DFT results

r2SCAN+rVV10 gives Pd substituting for Au in NiAu3As8 (R-3) (16.7% Pd) an electronic DOS in a window of about ±0.4 eV centered on the Fermi energy of 0.385 states/eV per atom. r2SCAN meta-GGA gives Al5Ni3Pt2 (P4/mmm) an electronic DOS in a window of about ±0.4 eV centered on the Fermi energy of 0.386 states/eV per atom. DFT (PBEsol) predicts that W13TaTi4 (Cm) (pair arrangement: intermediate) has an electronic DOS in a window of about ±0.4 eV centered on the Fermi energy of 0.766 states/eV per atom. MGGAC gives PbY3C (Pm-3m) an electronic DOS in a window of about ±0.4 eV centered on the Fermi energy of 0.431 states/eV per atom. HSEsol gives Al3AgSc4 (Pmmm) an electronic DOS in a window of about ±0.4 eV centered on the Fermi energy of 0.472 states/eV per atom. r2SCAN meta-GGA predicts that magnesium on the indium site in In3Ti2Hf3 (P63/mcm) (Mg doping level: 16.7%) has an electronic DOS in a window of about ±0.4 eV centered on the Fermi energy of 1.095 states/eV per atom. r2SCAN+D3(BJ) predicts that antimony on the tellurium site (site 1 of 2) in Pt4S3Se3Te2 (P1) (1 of 4 replaced) has an electronic DOS in a window of about ±0.4 eV centered on the Fermi energy of 0.293 states/eV per atom. HSE06 hybrid DFT predicts that silicon on the aluminum site (next to 9 Al and 3 Cu) in Al4CuCo (P3m1) (1 of 16 replaced) (remark: doubtful: the cells may be in different spin or electronic states, so their differences needn't come from the stated change) has an electronic DOS in a window of about ±0.4 eV centered on the Fermi energy of 0.297 states/eV per atom, a spin polarization around the Fermi energy of -8.08 %, a M_tot per cell of 6.108 Bohr magnetons and a largest local magnetic moment (spin contribution) of 1.734 Bohr magnetons. r2SCAN+SOC gives Al3AgCo (P3m1) an electronic DOS in a window of about ±0.4 eV centered on the Fermi energy of 0.297 states/eV per atom. WC predicts that a neutral missing aluminum atom (site 2 of 4) in Al8Zr3Y (P3m1) (supercell of 36 atoms) has an electronic DOS in a window of about ±0.4 eV centered on the Fermi energy of 0.579 states/eV per atom. HSE12s gives V7Ti5 (P-3m1) an electronic DOS in a window of about ±0.4 eV centered on the Fermi energy of 1.620 states/eV per atom. r2SCAN meta-GGA predicts that NbTi4ZrN6 (P3m1) has an electronic DOS in a window of about ±0.4 eV centered on the Fermi energy of 0.405 states/eV per atom. HISS gives molybdenum on the tungsten site (site 1 of 3) in W3NbSe6Te2 (Pm) (1 of 6 replaced) an electronic DOS in a window of about ±0.4 eV centered on the Fermi energy of 0.176 states/eV per atom. r2SCAN meta-GGA gives ZrAl8B18 (R-3m) (far pair) an electronic DOS in a window of about ±0.4 eV centered on the Fermi energy of 0.121 states/eV per atom. DFT (PBEsol) predicts that Al2Ti (I4/mmm) has an electronic DOS in a window of about ±0.4 eV centered on the Fermi energy of 0.635 states/eV per atom. r2SCAN-L predicts that Mg substituting for Sc in ScIr3B2 (P6/mmm) (11.1% Mg) (remark: doubtful: the cells may differ in a second way, such as a distortion that only some of them made, so their differences needn't come from the stated change) has an electronic DOS in a window of about ±0.4 eV centered on the Fermi energy of 0.342 states/eV per atom.